gas-phase reaction e + B2Cl4 → BCl2BCl + Cl⁺ + 2e, parent molecule: diboron tetrachloride by r2SCAN-D4//ωB97X-D3(BJ) (remark: not checked against measurements) -> E_th (thermochemical, 0 K) 17.62 eV
a-SiCN:H with 21 at.% H (modeled as Si46N32C26H28), one triplet O2 molecule, at one cell's lowest site, centred 2.18 Å from the nearest atom of the undisturbed glass, closest contact O to H 2.04 Å by PBE0-D3(BJ) on r2SCAN+rVV10 geometries (remark: not checked against measurements; the glass is a bond-switching model; the search can miss sites where the gas takes an electron or reacts; for the intact gas, which may also react with the glass; the gas is partly an ion, which semilocal DFT favours; some of the gas's spin passes to the glass; another electronic state may be lower) -> insertion energy (from the gas phase, negative when bound) -0.04 eV
w-Al0.75Sc0.25N with 6.25% Hf and 2.08% compensating vacancies on the cation sublattice, (0001) film at +2% biaxial strain, one quasi-random Al32Sc12Hf3N48 cell by r²SCAN (remark: not checked against measurements) -> κ_⊥ (static, perpendicular to c, fixed strain) 9.81, low-frequency dielectric constant for E ∥ c, clamped cell 16.48
free-standing (001) slab of polar orthorhombic (Pca21) ZrO2 with 6 cation layers, polar axis c, at -3% biaxial strain, with 1 × (OH⁻ added on the positive face and H⁺ added on the negative face) per 25 Å² cell by r2SCAN on r2SCAN+rVV10 geometries (remark: not checked against measurements) -> E_surf (mean of both faces, relative to the equally strained crystal and free H2O at 0 K) 1.2 J m-2, energy relative to the bulk monoclinic (P21/c) phase without strain and free H2O at 0 K 475.5 meV per cation, ΔE_bulk of the parent crystal at the same strain vs. the strain-free m-phase (P21/c) 156.0 meV per cation